Calculated properties

According to DFT-PBEsol, the (10-10) facet of trigonal CrFe3Sb4 (P-3m1) (6.8 Å film) has a DOS within ~0.2 eV of EF of 1.267 states/eV per atom, a DOS spin polarization near EF of -44.13 % and a maximum spin magnetic moment on a single atom of 2.875 μB.